crystal  space group  case  theory  work of adhesion W_ad on Al(001) (r2SCAN) [J/m2]  W_ad/W_coh with Al(001) (r2SCAN)  interface energy γ_int with the (001) face of aluminum from r²SCAN [J/m2]
orthorhombic ErSi (erbium monosilicide)  Cmcm  partner: Al(001)  DFT-r2SCAN  1.87  0.87  0.38
orthorhombic LaGaO3  Pnma  partner: Al(001), face: (0 0 1)  DFT-r2SCAN  1.05  0.49  2.02